First-principles data

1. polar orthorhombic (Pca21) HfO2 with Tm on 12.5% of the cation sites and compensating vacancies on 3.12% of the O sites, stress-free, one quasi-random Hf28Tm4O62 cell, uniform polarization reversal through the tetragonal structure: PBEsol (remark: the same calculation in r2SCAN+rVV10 missed its lab check; real films switch at far lower fields) intrinsic coercive field for forward switching, from the steepest slope of the energy path 9.1 MV/cm, intrinsic coercive field from max. dE/dP along the path, backward switching 3.3 MV/cm
2. wurtzite AlN:O with 6.25% anion-site substitution and 2.08% of cation sites vacant for charge compensation, (0001) film at +3% biaxial strain, Al47N45O3 cell, uniform polarization reversal through the layered hexagonal structure: r²SCAN+rVV10 (remark: this method missed its lab check; real films switch at far lower fields) intrinsic coercive field for forward switching, from the steepest slope of the energy path 23.6 MV/cm, intrinsic coercive field from max. dE/dP along the path, backward switching 23.6 MV/cm
3. wurtzite AlN with 33.3% Y on the cation sublattice, (0001) layer under equibiaxial strain of -1%, one Al32Y16N48 special quasi-random cell, domain-wall-free polarity inversion through the h-BN-like layered structure: r²SCAN+rVV10 (remark: this method missed its lab check; real films switch at far lower fields) intrinsic coercive field for forward switching, from the steepest slope of the energy path 34.6 MV/cm, intrinsic coercive field from max. dE/dP along the path, backward switching 35.0 MV/cm
4. polar orthorhombic (Pca21) ZrO2 with Se on 1.56% of the anion sites, stress-free, Zr32O63Se cell, uniform polarization reversal with the polar and spacer layers swapping roles: PBEsol (remark: the same calculation in r2SCAN+rVV10 missed its lab check; real films switch at far lower fields) intrinsic coercive field for forward switching, from the steepest slope of the energy path 10.7 MV/cm, intrinsic coercive field from max. dE/dP along the path, backward switching 7.6 MV/cm
5. polar orthorhombic Hf0.5Zr0.5O2 (space group 29) with cation-site Sr at 3.12% and compensating O vacancies on 1.56% of the O sublattice, ε = -3% (biaxial), (001) film, Zr16Hf15SrO63 SQS supercell, uniform P reversal, oxygen moving across the cation planes via a Pbcm structure: LDA (remark: the same calculation in r2SCAN+rVV10 missed its lab check; real films switch at far lower fields) intrinsic coercive field for forward switching, from the steepest slope of the energy path 18.2 MV/cm, intrinsic coercive field from max. dE/dP along the path, backward switching 21.2 MV/cm
6. Hf0.5Zr0.5O2 in space group Pca2₁ (No. 29), ε = +2% (biaxial), (101) film, Hf16Zr16O64 SQS supercell, uniform P reversal, oxygen moving across the cation planes via a Pbcm structure: r2SCAN (remark: the same calculation in r2SCAN+rVV10 missed its lab check; real films switch at far lower fields) intrinsic coercive field for forward switching, from the steepest slope of the energy path 18.2 MV/cm, intrinsic coercive field from max. dE/dP along the path, backward switching 18.1 MV/cm
7. polar orthorhombic HfO2 (space group 29) with cation-site Er at 6.25% and compensating O vacancies on 1.56% of the O sublattice, ε = 0% (biaxial), (111) film, Hf30Er2O63 SQS supercell, uniform P reversal, spacer and polar layers trading places: PBEsol (remark: the same calculation in r2SCAN+rVV10 missed its lab check; real films switch at far lower fields) intrinsic coercive field for forward switching, from the steepest slope of the energy path 14.2 MV/cm, intrinsic coercive field from max. dE/dP along the path, backward switching 11.6 MV/cm
8. polar orthorhombic HfO2 (space group 29) with cation-site La at 6.25% and compensating O vacancies on 1.56% of the O sublattice, ε = +2% (biaxial), (111) film, Hf30La2O63 SQS supercell, uniform P reversal, oxygen moving across the cation planes via a Pbcm structure: PBEsol (remark: the same calculation in r2SCAN+rVV10 missed its lab check; real films switch at far lower fields) intrinsic coercive field for forward switching, from the steepest slope of the energy path 19.2 MV/cm, intrinsic coercive field from max. dE/dP along the path, backward switching 18.0 MV/cm
9. wurtzite AlN with Ca on 8.33% of the cation sites and Ti on 8.33% of the cation sites, (0001) film at -3% biaxial strain, one quasi-random Al40Ca4Ti4N48 cell, uniform polarization reversal through the layered hexagonal structure: LDA (remark: the same calculation in r2SCAN+rVV10 missed its lab check; real films switch at far lower fields) intrinsic coercive field for forward switching, from the steepest slope of the energy path 44.9 MV/cm, intrinsic coercive field from max. dE/dP along the path, backward switching 43.1 MV/cm
10. lithium- and phosphorus-codoped wurtzite AlN, with 8.33% and 8.33% of cation sites occupied, respectively, cell relaxed to zero stress, single Al40Li4P4N48 SQS, all units switched together via the layered hexagonal phase: r²SCAN+rVV10 (remark: this method missed its lab check; real films switch at far lower fields) intrinsic coercive field for forward switching, from the steepest slope of the energy path 23.4 MV/cm, intrinsic coercive field from max. dE/dP along the path, backward switching 22.7 MV/cm
11. wurtzite Zn0.67Mg0.33O with cerium substituted on 4.17% of cation sites and a compensating cation-vacancy concentration of 4.17% of cation sites, cell relaxed to zero stress, single Zn28Mg16Ce2O48 SQS, all units switched together via the layered hexagonal phase: r2SCAN (remark: the same calculation in r2SCAN+rVV10 missed its lab check; real films switch at far lower fields) intrinsic coercive field for forward switching, from the steepest slope of the energy path 8.2 MV/cm, intrinsic coercive field from max. dE/dP along the path, backward switching 10.7 MV/cm
12. polar orthorhombic ZrO2 (space group Pca2_1) with 6.25% of the cations replaced by Y and 3.12% by W, stress-free, one Zr29Y2WO64 SQS, homogeneous ferroelectric reversal along the tetragonal-mediated path: LDA (remark: the same calculation in r2SCAN+rVV10 missed its lab check; real films switch at far lower fields) intrinsic coercive field for forward switching, from the steepest slope of the energy path 13.3 MV/cm, intrinsic coercive field from max. dE/dP along the path, backward switching 11.2 MV/cm
13. polar orthorhombic HfO2 (space group 29) with cation-site Gd at 6.25% and compensating O vacancies on 1.56% of the O sublattice, biaxially strained (-3%) (001) film, single Hf30Gd2O63 SQS, coherent polarization reversal through the tetragonal structure: r²SCAN+rVV10 (remark: this method missed its lab check; real films switch at far lower fields) intrinsic coercive field for forward switching, from the steepest slope of the energy path 15.9 MV/cm, intrinsic coercive field from max. dE/dP along the path, backward switching 12.0 MV/cm
14. magnesium- and silicon-codoped wurtzite Al0.67Sc0.33N, with 4.17% and 4.17% of cation sites occupied, respectively, cell relaxed to zero stress, single Al28Sc16Si2Mg2N48 SQS, all units switched together via the layered hexagonal phase: r²SCAN+rVV10 (remark: this method missed its lab check; real films switch at far lower fields) intrinsic coercive field for forward switching, from the steepest slope of the energy path 11.8 MV/cm, intrinsic coercive field from max. dE/dP along the path, backward switching 12.1 MV/cm
15. zinc- and titanium-codoped wurtzite AlN, with 8.33% and 8.33% of cation sites occupied, respectively, (0001) layer under equibiaxial strain of -3%, one Al40Zn4Ti4N48 special quasi-random cell, domain-wall-free polarity inversion through the h-BN-like layered structure: r²SCAN+rVV10 (remark: this method missed its lab check; real films switch at far lower fields) intrinsic coercive field for forward switching, from the steepest slope of the energy path 46.7 MV/cm, intrinsic coercive field from max. dE/dP along the path, backward switching 46.4 MV/cm
16. polar orthorhombic HfO2 (space group Pca2_1) with 6.25% of the cations replaced by Sr and 6.25% by W, stress-free, one Hf28Sr2W2O64 SQS, homogeneous ferroelectric reversal along the tetragonal-mediated path: r2SCAN (remark: the same calculation in r2SCAN+rVV10 missed its lab check; real films switch at far lower fields) intrinsic coercive field for forward switching, from the steepest slope of the energy path 6.6 MV/cm, intrinsic coercive field from max. dE/dP along the path, backward switching 7.5 MV/cm